DFT results

Calculations on strontium lanthanum iron oxide (SrLa₂Fe₂O₇) (I4mm) with r2SCAN+U yield a B/G of 1.95, a compressional wave velocity of 6.58 km/s, a transverse sound velocity of 3.63 km/s, a Debye sound velocity vD of 4.05 km/s, a Debye temperature θD of 513 K and a lower limit of lattice thermal conductivity of 1.4 W/m·K.
Calculations on Cs₂PbIBrCl₂ (I4mm) with r2SCAN+rVV10 yield a Vzz(Br) of 11.0 ×10²¹ V/m², a (Vxx − Vyy)/Vzz at the Br site of 0.00, a Br quadrupolar coupling constant CQ (absolute value) of 81.8 MHz, a highest zero-field quadrupole resonance frequency of the Br nuclei of 40.9 MHz, a Vzz(Cl) of 7.88 ×10²¹ V/m² and a (Vxx − Vyy)/Vzz at the Cl site of 0.22.